Simulation summary

HSE predicts that NiSbAs (space group No. 14) has a calculated electronic band gap of 0.0 eV.

PBEsol on HSE06 bands + SOC predicts that BeAl2SiN4 (space group No. 121) has a direction-averaged μe at 300 K of 827.1 cm²/Vs, a μn (⊥ c, T = 300 K) of 935.2 cm²/Vs, a μn (∥ c, T = 300 K) of 611.0 cm²/Vs, a 300 K hole mobility μp, avg. over crystal directions of 33.85 cm²/Vs, a hole mobility perpendicular to the c axis at 300 K of 34.06 cm²/Vs and an out-of-plane (c-axis) hole mobility at 300 K of 33.43 cm²/Vs.

PBEsol+SOC predicts that MoAs2 (space group No. 205) (remark: doubtful: it includes the strain energy of another functional's geometry) has a total-energy difference E − E_C2/m of 711.2 meV/atom.

r²SCAN predicts that Y3LuNi4Sb4 (space group No. 215) has a calculated electronic band gap of 0.4 eV.

r²SCAN gives ScO2 (space group No. 2) (ε_[001] = +2%, uniaxial) an electronic density of states near the Fermi level (within about 0.2 eV) of 0.310 states/eV per atom, an E_strain of 1.852 meV/atom and a σ_uniaxial (tensile > 0) of 2.713 GPa.

HSE gives YSc2In3S6 (space group No. 12) a calculated Eg^dir of 1.738 eV.

HSE gives rhombohedral GdOF a highest spin moment of any atom of 6.875 μ_B.

r²SCAN+D3(BJ)-ATM gives Cs2PdF3Cl (space group No. 38) (remark: doubtful) a me* of 2.38 m0.

GGA-PBEsol predicts that MnMo4 (space group R-3m) (remark: not the ground state) has an electronic density of states near the Fermi level (within about 0.2 eV) of 1.110 states/eV per atom, a spin polarization near the Fermi level of 36.06 %, a Voigt–Reuss–Hill shear modulus of 110.9 GPa, a modulus of elasticity (Hill average) of 284.6 GPa, a C11 of 351.8 GPa and a C12 of 137.9 GPa.

r²SCAN gives 3R-NbSe2 (ε_[11-20] = -1.5%, uniaxial) an electronic density of states near the Fermi level (within about 0.2 eV) of 0.896 states/eV per atom and a mean Fermi speed of 2.395 10⁵ m/s.

HSE predicts that In3P2Sb (space group No. 8) has a formation energy from the elements of -0.2 eV per atom.

N12 predicts that HgZn3Se2Te2 (space group No. 156) has a C44 of 17.82 GPa, a Poisson's ratio νH in the Hill approximation of 0.313, a polycrystalline P-wave velocity of 3.490 km/s, an isotropic aggregate VS of 1.820 km/s and a θD from the mean sound velocity of 202.0 K.

PET-OMat-S+D3(BJ) (machine-learned potential) predicts that K3Ag3Sb2 (space group No. 166) has a volume per atom of 30 Å3/atom.

GGA-PBEsol gives Ti6Al2As (space group No. 189) a volume per atom of 16 Å3/atom.

WC gives K2LuAlO4 (space group No. 10) a calculated electronic band gap of 3.0 eV.

GGA-PBEsol predicts that Zn2C3 (space group C2/m) has a calculated Eg^dir of 1.290 eV.